Simulation summary

With HSE06, we obtain for vanadium substituting for Nb in B-Nb2O5 (remark: a further charge may be stable; this method missed its lab check) a lowest stable charge state of -2 e.